Calculated properties

| compound | space group | case | experiment | method | remark | result |
|---|---|---|---|---|---|---|
| Nd2Rh4Sn3 | Cmce | (111) surface | - | DFT (r2SCAN) | - | vacuum work function 3.35 eV |
| InCrTeO6 | P-31c, trigonal | - | - | HSE06, on the structure from r²SCAN | - | electronic contribution to the dielectric constant 4.14 |
| NaCaBe2(BO3)2F | Cc, monoclinic | - | - | r²SCANh, of the electrons alone, at long wavelengths | - | birefringence 0.075; index of refraction (n) 1.582 |
| Cu2InAlSeS3 | P1, triclinic | - | - | Boltzmann equation in r²SCAN | - | Wigner coherence term as a fraction of the total lattice thermal conductivity at room temperature (r2SCAN, Boltzmann transport) 1.81 %; κph anisotropy ratio (max/min, 300 K, r2SCAN-BTE) 1.11; 300 K lattice thermal conductivity (LTC) in the lowest-κ direction from r2SCAN Boltzmann transport calculations 5.38 W/m-K; mean phonon Γ/ω at room temperature (r2SCAN BTE) 3.44 %; lattice thermal conductivity (κxx + κyy + κzz)/3 at room temperature in r2SCAN 5.64 W/m-K |
| rubidium tetrafluoroaluminate | Pmmn, orthorhombic | - | - | DFT (r2SCAN) | - | formation enthalpy -3.65 eV/atom |
| Y6TeO12 (0001) surface | R-3, rhombohedral | - | - | r²SCAN+rVV10 | - | surface energy 1.14 J/m² |
| Na2CoGeO4 | Pmn21 | - | - | r²SCAN+U | without LO-TO splitting | highest Γ-point phonon frequency 768 cm^-1 |
| AgMg2InSe4 | Cm, monoclinic | - | - | DFT (r2SCAN) | - | crystal density 4.50 g/cm³; energy above the lowest-energy combination of other phases 27 meV atom⁻¹; E_coh per atom 3.33 eV/atom |
| GdVO3 | Pnma | - | density 7.41 g/cm³ (perovskite, from unit-cell volume) | DFT (r2SCAN) | - | crystal density 7.46 g/cm³; E_coh per atom 6.70 eV/atom |
| Mn3FeCo4 | P4/mmm, tetragonal | - | - | r²SCAN+DMFT at 600 K with a fixed double counting, paramagnetic, from the conductivity under 0.5 eV | - | effective plasma frequency ωp from the DMFT optical spectral weight below 0.5 eV 4.60 eV |
| Ta2S | I4/mmm | - | - | vdW-DF3-opt2 | - | formation enthalpy -0.60 eV/atom |
| silicon monoselenide | Cmc2_1, orthorhombic | - | - | HSE06 with spin-orbit coupling | - | HSE06+SOC band gap 1.26 eV |
| SrBi2Se4 | R-3m, rhombohedral | - | - | Boltzmann equation in r²SCAN+rVV10 | - | Wigner coherence term as a fraction of the total lattice thermal conductivity at room temperature (r2SCAN, Boltzmann transport) 8.80 %; κph anisotropy ratio (max/min, 300 K, r2SCAN-BTE) 3.38; 300 K lattice thermal conductivity (LTC) in the lowest-κ direction from r2SCAN Boltzmann transport calculations 0.84 W/m-K; mean phonon Γ/ω at room temperature (r2SCAN BTE) 2.69 %; directionally averaged lattice thermal conductivity κL at room temperature from the r2SCAN phonon BTE 2.18 W/m-K |
| GaOsO4 | P2_1/c, monoclinic | - | - | Meep, on r²SCAN with the gap of HSE06 | - | extinction ratio of the wire grid at 248 nm 24.2 dB; wire-grid polarizer transmittance at 248 nm 47 % |
| ScTe5 | P-1, triclinic | temperature: 300 | - | r²SCAN+rVV10 | - | phonon thermal conductivity κph in the direction where it is highest, from the Boltzmann equation with r2SCAN at room temperature 1.06 W/m-K; r2SCAN-BTE orientationally averaged lattice thermal conductivity at room temperature in the isotopically pure limit 0.75 W/m-K; fractional four-phonon contribution to the inverse lifetime of heat-carrying phonons at room temperature from Boltzmann transport theory at the r2SCAN level 10.1 %; phonon mean free path at 50% cumulative lattice thermal conductivity at room temperature (BTE, r2SCAN) 20.0 nm; phononic thermal conductivity κph parallel to the crystallographic a axis at room temperature from the BTE at the r2SCAN level 0.66 W/m-K; κL along b at room temperature (r2SCAN, phonon BTE) 0.90 W/m-K |
| B3 magnesium sulfide | - | - | - | r²SCAN+rVV10, for one domain at 0 K | - | magnitude of the longitudinal piezoelectric coefficient d33 along c 0.0 pC/N |
| SrHfP2 | R-3m, rhombohedral | - | - | DFT (r2SCAN) | - | calculated energy gap 0.00 eV |
| BeZnSi2As4 | I-4, tetragonal | - | - | r²SCANh | - | magnetic moment 0.00 μB per atom |
| Na2ZrS3 | C2/m, monoclinic | - | - | Boltzmann equation in r²SCAN | - | Wigner coherence term as a fraction of the total lattice thermal conductivity at room temperature (r2SCAN, Boltzmann transport) 14.00 %; κph anisotropy ratio (max/min, 300 K, r2SCAN-BTE) 1.66; 300 K lattice thermal conductivity (LTC) in the lowest-κ direction from r2SCAN Boltzmann transport calculations 1.61 W/m-K; mean phonon Γ/ω at room temperature (r2SCAN BTE) 3.30 %; lattice thermal conductivity (κxx + κyy + κzz)/3 at room temperature in r2SCAN 2.2 W/m-K |
| Cu2Ga2SeS3 | C2, monoclinic | - | - | DFT (r2SCAN) | - | crystal density 4.74 g/cm³; energy above the lowest-energy combination of other phases 5 meV atom⁻¹; E_coh per atom 3.78 eV/atom |
| CaLu2O4 | Fd-3m, cubic | - | CaLu2O4 (CaFe2O4 type, Pnma): density 8.09 g/cm³ (single crystal, X-ray diffraction) | hybrid DFT (HSE06) | - | calculated min. direct gap 5.50 eV; crystal density 7.15 g/cm³; energy above the lowest-energy combination of other phases 25 meV atom⁻¹ |
| CuRuO4 | Cmmm, orthorhombic | - | - | DFT (r2SCAN) | - | highest magnetic moment on any atom 0.65 μ_B; magnetisation μ0M 0.00 T; magnitude of the spin polarisation P at the Fermi energy 0.00 %; energy change from FM to the most stable non-FM ordering -33 meV per magnetic atom |
| Sr2Ge3O8 | P6_3mc, hexagonal | - | - | DFT (r2SCAN) | - | formation enthalpy -2.15 eV/atom |
| Sr3Ni4In4 | I-43m, cubic | - | - | r²SCAN, with independent particles | - | film extinction coefficient at 365 nm 2.13; optical constant n of the film at a wavelength of 365 nm 1.95 |
| CuZn2GaTe4 | I-42m, tetragonal | - | - | Boltzmann equation in r²SCAN | - | Wigner coherence term as a fraction of the total lattice thermal conductivity at room temperature (r2SCAN, Boltzmann transport) 1.08 %; κph anisotropy ratio (max/min, 300 K, r2SCAN-BTE) 1.01; 300 K lattice thermal conductivity (LTC) in the lowest-κ direction from r2SCAN Boltzmann transport calculations 12.10 W/m-K; mean phonon Γ/ω at room temperature (r2SCAN BTE) 1.00 %; directionally averaged lattice thermal conductivity κL at room temperature from the r2SCAN phonon BTE 12.17 W/m-K |
| Mn3Co4Sn (110) surface | I4/mmm, tetragonal | - | - | DFT (r2SCAN) | - | surface energy 1.86 J/m² |
| Mg2HgZn2Se5 | I-4m2, tetragonal | - | - | derived from AMSET without the carriers' screening of phonons (r²SCAN's bands fitted to HSE06's, with spin-orbit coupling), and from the phonons' Boltzmann equation (r²SCAN+rVV10) | - | ZT_max (n-type, T = 900 K, κph scaled from 300 K) 0.319 |
| Sc3CuGa2 | P-3m1 | - | - | linear response in r²SCAN | - | electron-phonon coupling constant λ 0.38 |
| InV2O5 (010) surface | Cmcm, orthorhombic | - | - | DFT (r2SCAN) | - | surface energy 1.13 J/m² |
| Ba2Bi3 | Immm, orthorhombic | - | - | r²SCAN, with independent particles | - | film extinction coefficient at 193 nm 1.71; optical constant n of the film at a wavelength of 193 nm 0.96 |
| Y11Ni4Al9 | Cmmm, orthorhombic | - | - | DFT (r2SCAN) | - | resistivity ρ at 300 K 55.5 uOhm cm |
| Al9Si2O16(BO3) | Pmn2_1, orthorhombic | - | - | r²SCAN0, of the electrons alone, at long wavelengths | - | index of refraction (n) 1.595; birefringence 0.019 |